Compound & System & Theory & Remark & Result \\
\hline
amorphous InGaZnO4 with 6.9 OH per nm² & band of the antisymmetric deformation of CH3 bonded to N (4 modes per cell) at the reacting site before the step O-H* + O-SiMe2(NMe2)* → (O)2SiMe2* + HNMe2 (earlier: SiMe2(NMe2)2 binds at O-H and loses NMe2 as HNMe2), 1.2 nm² cell & DFT (PBEsol) & not checked against measurements; one small patch, and a learned potential made the glass; rough, from few k-points & total in-plane IR intensity per cell (both components added) 66 km/mol \\
Si(100)-(2×1), with one H on each dimer atom & band of the skeletal bend at Mo bonded to three N and Si (mixed with the motion of the slab's own bonds; the lower in wavenumber of 2 such; one mode per cell) at the reacting site after the step Si-H* + Mo(NtBu)2(NMe2)2 → Si-Mo(NtBu)2(NMe2)* + HNMe2, 1.2 nm² cell & r²SCAN+rVV10 & not checked against measurements; the product may have lower forms; less sure, as it couples to atoms that were held & integrated IR absorption intensity per cell, polarised along the surface normal 0.0 km/mol \\
clean Ru(0001) & band of the antisymmetric N-C stretch of CH3 bonded to N (mixed with the rock of CH3 bonded to N; the lower in wavenumber of 2 such; one mode per cell) at the reacting site after the step Hf(NMe2)4 → Hf(NMe2)3* + NMe2*, 1.0 nm² cell & r²SCAN+rVV10 & not checked against measurements; the product may have lower forms & integrated IR absorption intensity per cell, polarised along the surface normal 0.1 km/mol \\
bare Mo(110) & band of the symmetric Mo-C stretch of CH3 bonded to three Mo (one mode per cell) at the reacting site after the step NMe2* → NMe* + CH3* (earlier: NMe2 is adsorbed alone), 1.1 nm² cell & r²SCAN+rVV10 & not checked against measurements; the product may have lower forms & integrated IR absorption intensity per cell, polarised along the surface normal 0.2 km/mol \\
NH$_2$/NH-terminated β-Si$_3$N$_4$(0001) (6.0 NH$_2$ nm⁻², 6.0 NH nm⁻²) & band of the symmetric N-H stretch of weakly hydrogen-bonded NH2 bonded to Si (one mode per cell) at the reacting site after the step N-H* + Hf(NEtMe)4 → N-Hf(NEtMe)3* + HNEtMe, 1.5 nm² cell & rev-vdW-DF2 & not checked against measurements; the product may have lower forms & integrated IR absorption intensity per cell, polarised along the surface normal 6.0 km/mol \\
(101) surface of α-cristobalite SiO$_2$ with 4.9 Q³ silanols/nm² & band of the scissor of CH2 bonded to C and N (mixed with the antisymmetric deformation of CH3 bonded to C; 2 modes per cell) at the reacting site after the step O-SiMe3* + SiH2(NEt2)2 → O-SiH2(NEt2)* + SiMe3(NEt2) (earlier: SiMe3(NMe2) binds at O-H and loses NMe2 as HNMe2), 1.6 nm² cell & DFT (PBEsol) & not checked against measurements; the product may have lower forms; rough, from few k-points & total in-plane IR intensity per cell (both components added) 4.0 km/mol \\
O/Ir(111) at θ = 1/4 ML, fcc hollow sites, (2×2) & band of the bend of CH bonded to two C and Ru (mixed with the C-C stretch of CH bonded to two C and Ru; the 2nd highest in wavenumber of 7 such; one mode per cell) at the reacting site after the step RuCp2 → C10H9Ru* + H* (RuCp2 dissociates at a C-H bond of a ring), 1.0 nm² cell & DFT (PBEsol) & not checked against measurements; the product may have lower forms & integrated IR absorption intensity per cell, polarised along the surface normal 0.0 km/mol \\
bare Rh(111) & band of the Rh-C stretch of CH2 bonded to C and Rh (one mode per cell) at the reacting site after the step ZnEt2 → ZnEt* + Et*, 1.0 nm² cell & r²SCAN+rVV10 & not checked against measurements; the product may have lower forms & integrated IR absorption intensity per cell, polarised along the surface normal 0.0 km/mol \\
H-covered Ge(001)-2×1, with its top layer of Si & band of the Si-H stretch of SiH2 bonded to two Ge (4 modes per cell) at the reacting site before the step H* + H* → H2(g) (with both atoms from the first of two neighbouring top atoms that aren't dimerised (SiH-H and SiH-H); each site atom also has an outer H), 2.6 nm² cell & r²SCAN+rVV10 & not checked against measurements & integrated IR absorption intensity per cell, polarised along the surface normal 33 km/mol \\